Computed values

Formula & Functional & Remark & Result \\
\hline
Nb4N5 on Si(001) & DFT-r2SCAN & - & interfacial energy σ 1.45 J/m^2 \\
ZrB₁₂ (111) (Fm3̄m) on a RuP₂ (010) (Pnnm) substrate & r2SCAN+rVV10 & this method failed a lab check: work of separation & work per unit area to separate the interface into two free surfaces 3.11 J/m^2 \\